crystal; symmetry; case; theory; energy relative to the Pmn21 order [meV/atom]
SnSiO4; Pmn21; Pm order with 33% unlike pairs; DFT-PBEsol; 0.002